Computed values

Crystal & Space group & System & Functional & Remark & Defect formation energy [eV] \\
\hline
K2B2Se7 & P-1, no. 2 & V_{B} (q = 0) center, 44-atom cell, from the pure elements & PET-OMat-S (machine-learned potential) & - & 1.83 \\
Pd4Sn & Fdd2, no. 43 & Pd_{Sn} (q = 0) center, 30-atom cell, Pd-rich & SG4 & doubtful: it includes the strain energy of another functional's geometry & 0.32 \\